DFT results

DFT-HSE06 predicts that a Ge dangling bond (backed by three O) with As in place of the Ge near the interface of GeO2 on Ge(001) (3.6 Å into the amorphous GeO2 from interface 2) (remark: one site in one model; shallow levels aren't counted) has a Fermi-level-independent charge state within the band gap of Ge of 0.00 e.